Calculated properties

Crystal & Case & Functional & Remark & Result \\
\hline
gas-phase dissociative electron attachment e⁻ + BH(NHMe)2 → B(NHMe)2⁻ + H & - & CCSD(T)//ωB97X-D3(BJ) & not checked against measurements & thermochemical threshold energy at 0 K 4.37 eV \\
pair of neutral Na and Cr atoms in vacuum & lowest electronic state found, spin-unrestricted & scalar-relativistic ωB97M-V & unlike r2SCAN's & net number of unpaired spins (0.5 Å apart) 1; net number of unpaired spins (0.6 Å apart) 1; net number of unpaired spins (0.7 Å apart) 1 \\
substitutional nitrogen impurity (N_O) in amorphous In-Ga-Zn-O of composition In:Ga:Zn = 10:1:1 & mean over 3 sites with 3 In around the replaced O & HSE06 hybrid DFT & a learned potential made the glass; not checked against measurements, and a related check on crystals missed; the sites that gave a value needn't be typical & reaction energy of filling the O vacancy (negative if favourable) (from ½N2, charge 0 when empty and -1 when filled, Fermi level at the conduction band minimum) 1.45 eV; reaction energy of filling the O vacancy (negative if favourable) (from ½N2, charge +2 when empty and -1 when filled, Fermi level at the conduction band minimum) 1.71 eV \\
a free-standing (101) film of 8 cation layers cut from tetragonal (P42/nmc) Hf0.5Zr0.5O2 & indexed on a 3.6 × 3.6 × 5.2 Å cell, Hf and Zr in alternate planes, with 4 H2O taken up on each face per 45 Å² cell & one-shot HSE06 on r2SCAN+rVV10 orbitals and geometries & not checked against measurements; sensitive to the arrangement of H; the k-mesh can miss a band edge & ionisation energy (mean of both faces) 6.54 eV; electron affinity (mean of both faces) 0.99 eV; theoretical band gap (counting any surface states) 5.55 eV \\
the gas-phase dissociation SbHMe2 → SbHMe + CH3 & - & ωB97M-V//ωB97X-D3(BJ) & not checked against measurements & bond dissociation energy at 0 K 2.45 eV \\
alpha-quartz silicon dioxide & Pt incorporated on the Si sublattice, charge +1, spin 1/2, about C2 symmetry, nucleus: O with 1 Si at 1.68 Å and 1 Pt at 1.88 Å, 1.88 Å from the atom with the most spin, mean of 2 alike & PBEsol on HSE06 geometries & the ground state is unsure & isotropic ¹⁷O hyperfine coupling a -8.56 MHz; axial ¹⁷O hyperfine coupling b (A∥ = a + 2b) -31.2 MHz; quadrupole coupling eQVzz/h of ¹⁷O -9.41 MHz; net spin on the atom (in its Voronoi cell) 0.178 electrons \\
bare TiN(100) slab & tricarbonyl(trimethylenemethane)ruthenium adsorbed on a full inhibitor layer of benzotriazole (bound by benzotriazole → C6H4N3* + ½ H2; 5.0 per nm²), 1.78 nm² cell, gas at 10 Pa & transition-state theory on rev-vdW-DF2//r2SCAN+rVV10 & not checked against measurements; with estimated vibrations & log10 of the equilibrium fractional coverage by the intact molecule, ignoring reactions (250 °C) -11.5 \\
single K interstitial in amorphous sp² BN & charge +1, Fermi level at mid-gap, mean over cells' lowest sites & DD-PBE0 on r2SCAN geometries & not checked against measurements; the glass is a bond-switching model; the guest binds to a flaw of the glass in some cells; the glass settled further in some cells & solution energy (against a free K atom) -2.85 eV \\